DFT results

When a bilayer of α-In2Se3 (fourfold side down) on α-In2Se3 (fourfold side up) midway between AcBbA BcCaB and AcBbA CaAbC stacking (sites lettered from the bottom, anions in capitals, doped by two symmetric gates, carriers at 300 K, atoms held fixed) is calculated with rev-vdW-DF2 (remark: not checked against measurements), the electronic free energy relative to AcBbA BcCaB stacking with 3×10¹³ holes per cm² is 20.08 meV per unit cell, the electronic free energy relative to AcBbA BcCaB stacking with 1×10¹³ holes per cm² is 20.43 meV per unit cell, the electronic free energy relative to AcBbA BcCaB stacking with 0.3×10¹³ holes per cm² is 20.47 meV per unit cell, the electronic free energy relative to AcBbA BcCaB stacking with no carriers is 20.47 meV per unit cell, the electronic free energy relative to AcBbA BcCaB stacking with 0.3×10¹³ electrons per cm² is 20.49 meV per unit cell and the electronic free energy relative to AcBbA BcCaB stacking with 1×10¹³ electrons per cm² is 20.49 meV per unit cell.